DFT results

When Sc2ZrZn (space group No. 123) is calculated with PBEsol, the bulk modulus is 77 GPa.
We ran PBEsol on SnSi5C6 (space group P3m1) (-0.8% biaxial strain in the (0001) plane) and found that its lowest optical phonon at the zone centre (negative if imaginary) is 92.50 cm⁻¹, its mean lattice thermal conductivity at 300 K is 160.3 W/(m K), its lattice thermal conductivity across the c axis at 300 K is 210.0 W/(m K) and its mean lattice thermal conductivity at 300 K with a single isotope of each element is 199.0 W/(m K).
We ran PBEsol on anatase titanium dioxide (space group No. 141) (-1% (100) biaxial strain) and found that its energy relative to the unstrained cell is 2.378 meV/atom and its mean in-plane stress, positive in tension is -3.180 GPa.
When Cs4TlI3Cl2 (space group No. 1) is calculated with r²SCAN, the mean distance from I to its nearest neighbour is 3.558 Å.
When Be2Si2P3Sb (space group No. 5) is calculated with HSE06, the calculated band gap is 1.37 eV.
We ran LDA on CdI2-type silicon disulfide and found that its calculated smallest direct gap is 1.855 eV.
We ran PBEsol on La2AgCu3 (space group No. 25) and found that its lowest optical phonon at the zone centre (negative if imaginary) is 65.34 cm⁻¹, its electron-phonon coupling constant λ is 0.451 and its electrons' mean free path at 300 K is 5.547 nm.
When H4PbNCl3 (space group No. 146) (8 GPa) is calculated with GW (G0W0 from PBE), the calculated smallest direct gap is 3.670 eV.